DFT results

## (010) Ba<sub>3</sub>O<sub>13</sub>P<sub>4</sub> surface (space group P-1, triclinic), half a layer of Ba termination above O, from the bulk band edges
r2SCAN meta-GGA results
electron affinity: -0.17 eV

## (041) B<sub>4</sub>GdRe surface (space group Pbam, orthorhombic), 2 B termination above GdReB<sub>2</sub>
r2SCAN meta-GGA results
outer atoms move out from slab middle (B): -0.28 Å

## 3R-MoSeS (space group R3m), Nb on Mo's site, in the growth that favours it most
r2SCAN+rVV10 with HSE06 band edges results
formation energy with Fermi level at valence band top (charge 0): 0.21 eV
formation energy with Fermi level at valence band top (charge -1): 0.29 eV

## Lu2ZrO5 (space group Cmcm), Cl on O's site, site 8f at 0 0.05 0.62, in the growth that favours it most
r2SCAN with HSE06 band edges results
formation energy with Fermi level in mid gap: -0.04 eV

## (100) double perovskite CoNbO<sub>6</sub>Sr<sub>2</sub> surface (space group Fm-3m, cubic), CoNbO<sub>4</sub> termination above Sr<sub>2</sub>O<sub>2</sub>, from the bulk band edges
r2SCAN+U results
electron affinity: 3.93 eV

## (111) Rh<sub>3</sub>V surface (space group Pm-3m, cubic), Rh3V termination above Rh3V
r2SCAN meta-GGA results
tensile surface stress averaged over directions: 1.8 N/m

## Ba6ZnAl (space group I4/mmm), (101) surface, ending in Ba over Al and, on the other side, ending in Ba over Ba and Zn
r2SCAN meta-GGA results
mean surface energy: 0.40 J/m²
mean tensile surface stress averaged over directions: 0.4 N/m

## KPO2F2 (space group Pnma), (100) surface, ending in half a plane of F over K, from the bulk band edges
r2SCAN meta-GGA results
electron affinity: 1.16 eV

## Heusler Fe<sub>2</sub>MnSi, neutral iron vacancy (VFe), Fe-rich
r2SCAN meta-GGA results
formation energy: 0.80 eV

## HgRh2Se4 (space group Fd-3m), Br on Se's site, in the growth that favours it most
r2SCAN with HSE06 band edges results
remark: further charges may be stable
formation energy with Fermi level at valence band top (charge +1): 0.15 eV
formation energy with Fermi level at valence band top (charge 0): 1.09 eV

## MgZnSe2 (space group P-4m2)
r2SCAN+rVV10 results
formation energy: -1.12 eV per atom

## hexagonal BN, substitutional manganese on the boron site (MnB), in the growth that favours it most
r2SCAN+rVV10 with HSE06 band edges results
formation energy with Fermi level at valence band top (charge +2): 1.73 eV
formation energy with Fermi level at valence band top (charge +1): 1.69 eV
formation energy with Fermi level at valence band top (charge 0): 3.88 eV
formation energy with Fermi level at valence band top (charge -1): 7.42 eV
formation energy with Fermi level at valence band top (charge -2): 12.76 eV

## bixbyite In<sub>2</sub>O<sub>3</sub>, tin–tin defect pair (SnIn–SnIn)
HSE06 hybrid DFT results
binding energy (positive if they attract) (Fermi level at the host's own trapped hole's level): -0.42 eV
binding energy (positive if they attract) (Fermi level at mid-gap): -0.42 eV
binding energy (positive if they attract) (Fermi level at the conduction band's bottom): -0.42 eV
binding energy (positive if they attract) (between neutral defects): -0.42 eV

## O<sub>4</sub>SiZr (space group I4<sub>1</sub>/amd, tetragonal), phosphorus–nitrogen defect pair (PSi–NO)
HSE06 hybrid DFT results
remark: N_O–P_Si(+6) may not be converged; N_O–P_Si(+5) may not be converged; the host may rearrange around N_O–P_Si(+5)
transition level above valence band (+6/+5): 0.43 eV
transition level below conduction band (+6/+5): 6.03 eV

## (001) BaP<sub>4</sub>Te<sub>2</sub> surface (space group Pnma, orthorhombic), Te termination above P, P, BaTe and 2 P, from the bulk band edges
HSE06 hybrid DFT results
electron affinity: 3.59 eV

## chalcopyrite AlGaN<sub>2</sub>, nitrogen-on-gallium antisite defect (NGa)
r2SCAN with HSE06 band edges results
remark: further charges may be stable
transition level above valence band (-1/-3): 3.91 eV
transition level below conduction band (-1/-3): 0.32 eV